The band of the antisymmetric Ge-H stretch of GeH3 bonded to Ge (2 modes per cell) at the reacting site before the step GeH3* → GeH* + H2(g) (at the two atoms of one dimer (Ge-GeH3 and Ge-H)) on H/Si(001)-(2×1) (fully covered apart from the reacting sites) (2.4 nm² cell) was studied in r2SCAN+rVV10, where its mean harmonic wavenumber weighted by IR intensity equals 2147 cm^-1, its anharmonic vibrational frequency in the Morse approximation equals 2070 cm^-1 and its harmonic frequency ω of the deuterated analog (D for H) equals 1531 cm^-1. The band of the antisymmetric Hf-O stretch of O bonded to two Hf (mixed with the skeletal bend at Hf bonded to seven O; one mode per cell) at the reacting site after the step O-H* + Hf(OMe)4 → O-Hf(OMe)3* + MeOH on hydroxylated monoclinic HfO2(-111), with 2.3 terminal OH and 2.3 bridging OH per nm² (1.3 nm² cell) was studied in rev-vdW-DF2 (remark: such values missed their lab check in r2SCAN+rVV10; the product may have lower forms), where its harmonic frequency ω equals 682 cm^-1. Within rev-vdW-DF2, the band of the Si-O stretch of OH bonded to Hf and Si (mixed with the motion of the slab's own bonds; one mode per cell) at the reacting site before the step O-HfCl3* + H2S → O-HfCl2(SH)* + HCl (earlier: HfCl4 binds at O-H and loses Cl as HCl) on α-cristobalite SiO2(101) with 4.9 single silanols per nm² (1.6 nm² cell) (remark: such values missed their lab check in r2SCAN+rVV10; less sure, as it couples to atoms that were held) is found to have a harmonic frequency ω of 800 cm^-1. Within r²SCAN, a complex of carbon incorporated on the silicon sublattice and oxygen incorporated on the nitrogen sublattice in β-silicon nitride (charge +1, Cs symmetry, local vibrational mode: the highest of 3, mainly a stretch of N-C) is found to have a harmonic frequency ω of 1286 cm^-1, a harmonic wavenumber ν̃ with the defect's carbon-12 atom replaced by carbon-13 of 1255 cm^-1 and a harmonic wavenumber after ¹⁴N → ¹⁵N isotope substitution at an N site 1.38 Å from the defect C atom of 1277 cm^-1.